DFT results

initially bare TiN(100), then modified (N replaced by O: 2.8 per nm²), recoil ejection of TiO2 from the surface, kick along the outward normal to the group TiO2 as a whole with ligands that it shared with its neighbours, which has 3 Ti-N and 8 O-Ti bonds to the surface and whose Ti lies 0.22 Å below the highest atom, 0.71 nm² cell at 0 K
functional: r2SCAN meta-GGA
mean d_Ti-N to the surface prior to the kick: 2.02 Å
mean d_O-Ti to the surface prior to the kick: 2.22 Å
mean d_Ti-O within the group before the kick: 2.19 Å
initial net Bader charge of the group: -1.10 e
Bader effective charge of the struck titanium atom before momentum transfer: 1.74 e
mean partial charge from Bader analysis on the nitrogen attached to it before momentum transfer: -1.76 e